At the HSE06 level, ordered Hf0.75Zr0.25 [Cmmm] shows a theoretical bandgap of 0.00 eV.

At the r2SCAN+rVV10 level, ScInTe3 [Cmc21] shows a V/N of 33.0 A^3/atom.

At the PBEsol level, Br5 Cl1 Ge1 Rb1 Sc1 [P1] shows an isotropic aggregate V_S of 1.203 km/s and a Debye temperature Θ_D from the average sound velocity of 123.2 K.

At the r²SCAN level, ordered Zn2Se0.5S0.5Po [I-4] (uniaxial [110] strain of +1%) shows a lowest Γ-point phonon frequency excluding acoustic modes (imaginary reported as negative) of 52.75 cm-1.

At the PBEsol level, Bi1 Nb1 O6 Pb2 [C2/m] shows a reciprocal of the direction-averaged inverse hole effective mass of 0.486 mₑ, a polycrystalline shear modulus in the Voigt-Reuss-Hill approximation of 34.09 GPa, a Young's modulus (Voigt–Reuss–Hill average) of 93.55 GPa, a ν_VRH of 0.372 and a polycrystalline longitudinal sound velocity of 4.292 km/s.

According to r²SCAN, Ga1 Mg2 Zr2 [I4/mmm] has a lowest Γ-point phonon frequency excluding acoustic modes (imaginary reported as negative) of 101.7 cm-1.

At the r²SCAN level, ordered ZnGa1.5Al0.5O4 [R-3m] (under biaxial strain of -3% in the (0001) plane) shows a lowest Γ-point phonon frequency excluding acoustic modes (imaginary reported as negative) of 121.7 cm-1, an average high-frequency dielectric constant of 3.630, a directionally averaged long-wavelength refractive index of 1.905 and an extraordinary minus ordinary refractive index of 0.015.

According to PBEsol+DMFT, SrPbFeBiO6 [F-43m] (on the lattice of SrPbFeNbO6) has a theoretical bandgap of 0.71 eV.

According to PBEsol, Hf2Zn2Sn [Cmmm] has an electron-phonon resistivity at 300 K of 30.6 micro-ohm cm.

At the PBE0 level, ordered Al2CS0.5Se0.5 [I-4] shows a theoretical E_g^dir of 2.955 eV.

According to HSE06, Li2BaGeSe2S2 [Fmm2] has a V/N of 24.1 A^3/atom.

According to r2SCAN+rVV10, ZrHfS3Te [P3m1] (-1% biaxial strain in the (0001) plane) has a lattice parameter a of 3.687 Å, a unit-cell parameter c of 12.52 Å, a mass per unit volume of 5.557 g/cc, a mean NN distance of 2.603 Å, a smallest first-neighbour distance of zirconium of 2.527 Å and a longest Zr bond length in the first coordination shell of 2.527 Å.

According to PET-MAD-S 1.6+D3(BJ) (machine-learned potential), Br1 Na1 O6 Ra2 [Fm-3m] (under biaxial strain of -1% in the (001) plane) has a strain energy per atom of 1.461 meV atom⁻¹ and an average of the two in-plane principal stresses (tension taken as positive) of -1.634 GPa.

At the r²SCAN level, Ag3SO4F [P-43m] (remark: without LO-TO splitting) shows a highest phonon wavenumber at q = 0 (without LO–TO splitting) of 1053 cm-1.

According to HSE06, wurtzite MgSe [P63mc] (-4.5% biaxial strain in the (10-10) plane, other dimensions held) has a theoretical bandgap of 3.93 eV. Measurements on unstrained MgSe (zincblende, F-43m) find a band gap of 4.0 eV.

At the HSE06 level, Ca2Co2BSi [Immm] (-3% biaxial strain in the (100) plane) (remark: doubtful) shows a strain energy per atom of 17.64 meV atom⁻¹.